| compound | symmetry | system | functional | remark | result |
|---|---|---|---|---|---|
| K2H2MnOF5 | P21/m | - | HSE06 | not the ground state | calculated gap between filled and empty levels 3.238 eV; largest spin moment on one atom 3.457 μB |
| In3BAs2Sb2 | P1 | - | LDA | - | calculated gap between filled and empty levels 0.000 eV |
| 2H-GaAs | - | gallium-site platinum, 2.78% Pt doping | HSE06 | - | calculated gap between filled and empty levels 0.000 eV |
| Ge11Si | P-4m2 | neutral vacant silicon site, 48-atom host supercell | PBEsol | - | calculated gap between filled and empty levels 0.000 eV |
| Ga4ZnMgO8 | R3m | neutral vacant gallium site (6-fold site), 56-atom host supercell | PBEsol | doubtful | calculated gap between filled and empty levels 0.000 eV |
| Hg2SSe | I-42d | - | AM05 | - | calculated gap between filled and empty levels 0.000 eV |
| ThSrNa2Te4 | P2/m | tellurium-site antimony (next to 3 Na, 1 Sr and 2 Th), on 1 of 16 sublattice sites | LC-ωPBE | - | calculated gap between filled and empty levels 5.384 eV; net spin moment of the cell 1 μB; largest spin moment on one atom 0.532 μB |
| BiNa3 | P-3c1 | bismuth-site germanium, on 1 of 6 sublattice sites | PBEsol | - | calculated gap between filled and empty levels 0.000 eV |
| Lu2Si2O7 | C2/m | silicon-site vanadium, on 1 of 6 sublattice sites | PBEsol | - | calculated gap between filled and empty levels 0.161 eV |
| IrZrScMg | F-43m | - | SOGGA | - | calculated gap between filled and empty levels 0.000 eV |
| Zn7CdO8 | P3m1 | - | LDA | - | calculated gap between filled and empty levels 0.164 eV |
| SnMg2SiN4 | P21 | neutral vacant nitrogen site (site 1 of 4), 32-atom host supercell | ωB97X | - | calculated gap between filled and empty levels 5.129 eV; net spin moment of the cell 1 μB; largest spin moment on one atom 0.196 μB |
| In3AsSb2 | P3m1 | neutral vacant antimony site (site 2 of 4), 36-atom host supercell | PBEsol | - | calculated gap between filled and empty levels 0.000 eV |
| HgCdSeTe | P1 | tellurium-site bismuth (site 2 of 3), on 1 of 9 sublattice sites | r2SCAN | - | calculated gap between filled and empty levels 0.000 eV |
| HfMnF6 | R-3 | hafnium-site niobium, on 1 of 4 sublattice sites | DD-r²SCANH | - | calculated gap between filled and empty levels 5.879 eV; net spin moment of the cell 21 μB; largest spin moment on one atom 4.533 μB |
| TiBaLi2O4 | I-42m | neutral vacant titanium site, 32-atom host supercell | HSE06 | - | calculated gap between filled and empty levels 2.558 eV; net spin moment of the cell 4 μB; largest spin moment on one atom 0.760 μB |
| Ga3In3PSb5 | Cm | gallium-site boron (site 1 of 3), 16.7% B doping | LDA | - | calculated gap between filled and empty levels 0.169 eV |
| Mg2GeO4 | Fd-3m | germanium-site platinum, on 1 of 8 sublattice sites | HSE06 | - | calculated gap between filled and empty levels 1.381 eV; net spin moment of the cell 2 μB; largest spin moment on one atom 1.105 μB |
| AlGa6As5Sb2 | I-4m2 | neutral vacant arsenic site (site 3 of 3), 28-atom host supercell | r2SCAN | doubtful: the moment doesn't fit the electron count, so bands are partly filled on this k-mesh | calculated gap between filled and empty levels 0.000 eV |
| SnSi2Ge3 | Pm | neutral Sn vacancy (site 1 of 2), 24-atom cell | HSE06 | - | calculated gap between filled and empty levels 0.000 eV |
| In5P2Sb3 | Cm | indium-site tin (site 3 of 5), on 1 of 15 sublattice sites | HSE06 | - | calculated gap between filled and empty levels 0.000 eV |
| h-GaTe | - | gallium-site beryllium, 25% Be doping | r²SCAN+D3(BJ) | - | calculated gap between filled and empty levels 0.000 eV |
| Ge7C | Imm2 | - | HSE03 | - | calculated gap between filled and empty levels 0.028 eV |
| Bi2CaO6 | P-31m | neutral vacant bismuth site, 27-atom host supercell | HSE06 | - | calculated gap between filled and empty levels 0.000 eV |
| MgCu2SnSe4 | I-42m | neutral Mg-on-Cu antisite, 32-atom cell | HSE06 | - | calculated gap between filled and empty levels 0.000 eV |
| Sn5Ge3Si4 | P3m1 | neutral Sn vacancy (site 5 of 5), 36-atom cell | LDA | - | calculated gap between filled and empty levels 0.000 eV |
| CuSbTe | Pnma | copper-site iron, on 1 of 8 sublattice sites | BEEF-vdW | doubtful: the moment doesn't fit the electron count, so bands are partly filled on this k-mesh | calculated gap between filled and empty levels 0.000 eV |
| V3O7 | Pmmn | - | HISS | - | calculated gap between filled and empty levels 2.525 eV; largest spin moment on one atom 0.781 μB |
| CdLaCsTe3 | Cmcm | neutral vacant lanthanum site, 36-atom host supercell | B1WC | - | calculated gap between filled and empty levels 0.670 eV; net spin moment of the cell 1 μB; largest spin moment on one atom 0.151 μB |
| β-cristobalite SiO2 | I-42d | silicon-site niobium, on 1 of 16 sublattice sites | DD-r²SCANH | - | calculated gap between filled and empty levels 5.747 eV; net spin moment of the cell 1 μB; largest spin moment on one atom 0.550 μB |
| In3Ga21Te10Br2S12 | P31m | middle pair | rVV10 | - | calculated gap between filled and empty levels 0.000 eV |
| Ga3PSb2 | R3 | - | LDA | - | calculated gap between filled and empty levels 0.000 eV |